Computed values

At the PET-MAD-S 1.6 (machine-learned potential) level, In₂ZnSiO₄ (C2/m) (+4.5% (001) biaxial strain) shows a strain energy of 45.50 meV/atom and an average in-plane normal stress (+ tensile, − compressive) of 12.10 GPa.
At the HSE level, Ti₅Nb₄Al (P4/mmm) (lattice fixed to that of Ti₅W₄Al) shows a density of states within about 0.2 eV of the Fermi energy of 1.227 states/eV per atom.
According to r²SCAN, Hf₄Co₃Au (Pm) (lattice fixed to that of Hf₄Pt₃Au) has a mean distance to the closest neighbouring atom of 2.734 Å and a mean distance between the cobalt site and the 9 closest atoms of 2.808 Å.
According to MACE-MPA-0+D3(BJ) (machine-learned potential), Ga2TeSe (P-6m2) has an enthalpy of formation of -0.44 eV per atom.
At the BEEF-vdW level, CuS (P2₁/c) (lattice fixed to that of AuS) shows a density of states within about 0.4 eV of the Fermi energy of 0.594 states/eV per atom.
At the r²SCAN+rVV10 level, SnZnSe2 (P3m1) shows a mean atomic volume of 27.5 Å³ per atom.
At the HSE level, Zr₂VW₃ (P4/mmm) shows a mean atomic volume of 17.2 Å³ per atom.
According to GW (G0W0@r²SCAN), ordered Ga₀.₂₅Al₀.₇₅P (Pmm2) has a calculated Eg (direct) of 2.481 eV.
Experiment gives unstrained TiO2 (anatase, I41/amd) an electron mass of 1 m_e (approximate). At the optB88-vdW level, TiO₂ (Ama2) (lattice fixed to that of GeO₂) (remark: doubtful) shows an electron effective mass m* of 1.50 m_e.
According to HSE, ordered Al₀.₅Ga₁.₅NAs (R3m) has a calculated energy band gap of 0.00 eV.
According to PET-OMat-S+D3(BJ) (machine-learned potential), C₈H₆N₂S₆ (P2₁/c) (P = 1 GPa) has a lowest Γ-point phonon frequency excluding acoustic modes (imaginary reported as negative) of 56.84 1/cm.
At the r²SCAN level, Ti₂AuAl (I4/mmm) (lattice fixed to that of Hf₂AuAl) shows a mean distance to the closest neighbouring atom of 2.963 Å and a mean distance between the titanium site and the 12 closest atoms of 2.975 Å.
According to r²SCAN, YbPdAs (P-62m) (P = 6 GPa) has a mean atomic volume of 17.8 Å³ per atom.
According to GGA-PBEsol, CrRhAs (P-62m) (uud spin arrangement) has a net magnetic moment μ of 0.37 Bohr magnetons per atom.
According to r²SCAN, RuGaF₆ (R-3) has a C44 of 66.21 GPa, a maximum spin magnetic moment on a single atom of 0.734 μ_B, a Poisson's ratio (Voigt–Reuss–Hill average) of 0.181, a longitudinal sound velocity vl (polycrystalline) of 4.462 km s⁻¹, a S-wave velocity of the polycrystalline material of 2.784 km s⁻¹ and a θD from elastic constants of 400.1 K.
At the HSE level, MnZnF4 (P-1) (remark: not the ground state) shows a mean atomic volume of 12.3 Å³ per atom.
At the GGA-PBEsol level, Nb₃VCr₂Co₂ (Pmm2) shows a calculated energy band gap of 0.00 eV.
According to r²SCAN, Mo₂Co₅Rh (Amm2) (+2% (010) biaxial strain) has a density of states within about 0.2 eV of the Fermi energy of 0.629 states/eV per atom, a spin polarization around the Fermi energy of 17.11 % and a maximum spin magnetic moment on a single atom of 1.036 μ_B.
According to r²SCAN+rVV10, Nb₃S₂Te₄ (P3m1) has a calculated energy band gap of 0.00 eV.
According to r²SCAN+D3(BJ), HfPt₂S₂Se₄ (P-3m1) (lattice fixed to that of TiPt₂S₂Se₄) has a mean distance to the closest neighbouring atom of 2.503 Å and a mean distance between the hafnium site and the 6 closest atoms of 2.535 Å.
At the r²SCAN level, PbHg2Te3 (P-3m1) (at 2 GPa) shows a mean atomic volume of 29.1 Å³ per atom.
According to GGA-PBEsol, Sn7Si2C3 (P3m1) has a R(589 nm) of 72.49 %, an index of refraction n for 589 nm light of 1.986, an extinction coefficient κ (λ = 589 nm) of 4.467, an index of refraction n for 193 nm light of 1.283 and an extinction coefficient κ (λ = 193 nm) of 2.068.
According to r²SCAN, FePt6Au (I4/mmm) has a net magnetic moment μ of 0.00 Bohr magnetons per atom.
At the GGA-PBEsol level, Mg2Hg2S3Te (R3m) shows a ρ of 5.286 g cm⁻³, a mean distance to the closest neighbouring atom of 2.534 Å, a unit-cell parameter a of 4.211 Å, a lattice constant c of 41.33 Å and a mean distance between the mercury site and the 4 closest atoms of 2.562 Å.